{"compound": "Sr2Ga3", "space_group": "C2/c", "system": "Al substituting for Ga (site 3 of 3), 1 in 18", "method": "HSE12s", "DOS within ~0.4 eV of E_F [states/eV per atom]": 0.489}
{"compound": "Hf4CoP", "space_group": "P4/mcc", "system": "(101)-oriented surface, 4.0 Å film", "method": "r2SCAN", "DOS within ~0.2 eV of E_F [states/eV per atom]": 0.831}
{"compound": "Na2AgPbCl6", "space_group": "R3", "system": "Mg_Na (site 1 of 2), 1 in 8", "method": "r2SCAN", "DOS within ~0.4 eV of E_F [states/eV per atom]": 0.315}
{"compound": "Si4CGe3", "space_group": "P3m1", "system": "(11-20)-oriented surface, 7.4 Å film", "method": "r2SCAN+rVV10", "remark": "doubtful: it includes the strain energy of another functional's geometry", "E_surf [J/m^2]": 0.80}
{"compound": "WMo3P6As2", "space_group": "Cm", "system": "neutral W-on-As antisite (next to 3 Mo and 1 P), 36-atom cell", "method": "r2SCAN+SOC", "DOS within ~0.4 eV of E_F [states/eV per atom]": 0.242}
{"compound": "Pt8Ag", "space_group": "P-31m", "system": "(0001)-oriented surface, 13.6 Å film", "method": "MS1", "remark": "doubtful", "DOS within ~0.2 eV of E_F [states/eV per atom]": 1.527}
{"compound": "SrSc2In3", "space_group": "P4/mmm", "system": "Cd_In (14-fold site), 1 in 12", "method": "PBEsol", "DOS within ~0.4 eV of E_F [states/eV per atom]": 0.704}
{"compound": "SiGe", "space_group": "Amm2", "system": "Sb_Si (next to 3 Ge and 1 Si), under +1.5% of biaxial strain in the (10-10) plane, 6.25% Sb", "method": "PBEsol", "cell parameter a [Å]": 13.06, "unit-cell parameter b [Å]": 3.981, "c [Å]": 6.793, "mean distance between the dopant and its 4 nearest neighbours [Å]": 2.612, "relative change in volume per atom [%]": 0.720}
{"compound": "Sn4GeTe5", "space_group": "R-3m", "system": "(11-20)-oriented surface, 8.8 Å film", "method": "HSE06", "valence band maximum below the vacuum level [eV]": 4.57}
{"compound": "Ga4Al4ON7", "space_group": "Cm", "system": "close pair", "method": "optB88-vdW", "remark": "doubtful: it includes the strain energy of another functional's geometry", "pair interaction energy (negative = attractive) [eV]": 0.457}
{"compound": "NiSeS", "space_group": "P213", "system": "(001)-oriented surface, 14.2 Å film", "method": "HSE06", "electron work function [eV]": 4.84}
{"compound": "Pb3CdSSe3", "space_group": "P1", "system": "neutral Cd-on-Pb antisite (site 1 of 3), 32-atom cell", "method": "HSE06", "calculated largest spacing between adjacent energy levels near the Fermi level [eV]": 1.432, "calculated occupied-unoccupied gap [eV]": 1.432}
{"compound": "HfSnO4", "space_group": "Pmn21", "system": "N substituting for O (next to 2 Hf and 1 Sn), 12.5% N", "method": "r2SCAN", "cell parameter a [Å]": 3.231, "unit-cell parameter b [Å]": 9.629, "c [Å]": 4.812, "mean distance between the dopant and its 3 nearest neighbours [Å]": 2.151, "relative change in volume per atom [%]": 1.582}
{"compound": "LaYAgZn", "space_group": "P4mm", "system": "(110)-oriented surface, 5.1 Å film", "method": "r2SCAN+SOC", "electron work function [eV]": 2.98}
{"compound": "SrPdAs", "space_group": "P63/mmc", "system": "(11-20) surface, 8.5 Å film", "method": "BLYP", "electron work function [eV]": 3.47}
{"compound": "Li5AgO4", "space_group": "C2/m", "method": "N12-SX", "calculated band gap E_g [eV]": 3.36}